DFT results

- gaseous [Ge(NEt2)2]2: PBE0-D3(BJ) d_min(Ge-N), central atom to ligand 1.870 Å, longest Ge-N bond length, centre to ligand 2.117 Å, central Ge atomic charge from intrinsic atomic orbitals 0.48 e, net Bader charge on the Ge center 1.11 e, distance between the two central atoms 3.154 Å
- gaseous Ge(NMe2)3⁻, singlet, anion of: tris(dimethylamido)germanium: ωB97X-D3(BJ) shortest distance from the central germanium atom to a ligand nitrogen atom 1.942 Å, maximum Ge–N distance (central atom to ligand) 1.954 Å, smallest N–Ge–N bond angle 93 °, largest ∠N–Ge–N 105 °
- gaseous Ge(NiPr2)4: PBE0-D3(BJ) d_min(Ge-N), central atom to ligand 1.848 Å, longest Ge-N bond length, centre to ligand 1.858 Å, central Ge atomic charge from intrinsic atomic orbitals 1.26 e, net Bader charge on the Ge center 2.19 e